Calculations on a neutral As interstitial in Ga3AlAs4 (Amm2) (32-atom cell, from the pure elements) with SevenNet-0 (machine-learned potential) yield a defect formation energy of 2.19 eV.
Calculations on a neutral Mo vacancy (site 1 of 4) in ordered MoS$_{1.25}$Te$_{0.75}$ (P3m1, #156) (36-atom host supercell, chemical potentials taken from the elemental phases) with r²SCAN+D3(BJ) yield a defect formation energy of 4.14 eV.
Calculations on a neutral Si vacancy (site 3 of 8) in GeSi15 (Amm2) (32-atom cell, Ge-rich) with PET-OMat-S (machine-learned potential) yield a defect formation energy of 3.29 eV.
Calculations on a neutral O vacancy (5-fold site) in La$_{2}$CuO$_{4}$ (Cmce, #64) (28-atom host supercell, chemical potentials taken from the elemental phases) with r²SCAN (remark: doubtful: it includes the strain energy of another functional's geometry) yield a defect formation energy of 4.75 eV.
With GGA-PBE, we obtain for a neutral C antisite on the Al site (next to 1 C and 3 N) in Al$_{6}$C$_{3}$N$_{2}$ (R-3m, #166) (33-atom host supercell, chemical potentials taken from the elemental phases) a defect formation energy of 5.20 eV.
Calculations on a neutral O vacancy (site 3 of 4) in SnGeSi2O8 (C2) (24-atom cell, from the pure elements) with r²SCAN+rVV10 yield a defect formation energy of 3.84 eV.
With GGA-PBEsol, we obtain for a neutral Mo vacancy (next to 6 Mo and 2 Ta) in TaMo (R-3m, #166) (32-atom supercell, Ta-rich conditions) a defect formation energy of 4.12 eV.
Calculations on a neutral Ga vacancy in a sheet of ordered In$_{0.5}$Ga$_{0.5}$Se (48-atom host supercell, chemical potentials taken from the elemental phases) with MACE-MPA-0 (machine-learned potential) yield a defect formation energy of 1.66 eV.
With PBE+D3(BJ), we obtain for a neutral Ge antisite on the Sn site in Sn$_{2}$GeSe$_{6}$ (C2/m, #12) (27-atom host supercell, chemical potentials taken from the elemental phases) a defect formation energy of 0.72 eV.
With GGA-PBEsol, we obtain for the neutral N interstitial in Ta$_{2}$NbC$_{3}$ (P-3m1, #164) (24-atom host supercell, chemical potentials taken from the elemental phases) a defect formation energy of 3.91 eV.
Calculations on a neutral Al vacancy (next to 1 Al and 3 Se) in a sheet of Al2SeS (36-atom cell, from the pure elements) with PBE+D3 (remark: doubtful: it includes the strain energy of another functional's geometry) yield a defect formation energy of 2.57 eV.
Calculations on the neutral H interstitial in α-Fe (32-atom host supercell, chemical potentials taken from the elemental phases) with r²SCAN yield a defect formation energy of 0.08 eV.
Calculations on a neutral Sb antisite on the Te site (site 2 of 2) in a sheet of Sb$_{3}$GaSe$_{4}$Te$_{2}$ (20-atom host supercell, chemical potentials taken from the elemental phases) with SevenNet-l3i5 (machine-learned potential) yield a defect formation energy of 0.75 eV.
With SevenNet-l3i5+D3(BJ) (machine-learned potential), we obtain for a neutral Se antisite on the S site (site 4 of 4) in W$_{3}$S$_{4}$Se$_{2}$ (P3m1, #156) (36-atom host supercell, chemical potentials taken from the elemental phases) a defect formation energy of 0.56 eV.
With GGA-PBEsol, we obtain for a neutral In vacancy (next to 3 As and 1 P) in In$_{2}$GaPAs$_{2}$ (Cm, #8) (36-atom host supercell, chemical potentials taken from the elemental phases) (remark: doubtful) a defect formation energy of 3.29 eV.
Calculations on a neutral Lu vacancy in LuTe$_{2}$ (P4/nmm, #129) (24-atom supercell, Te-rich conditions) with GGA-PBEsol yield a defect formation energy of 0.35 eV.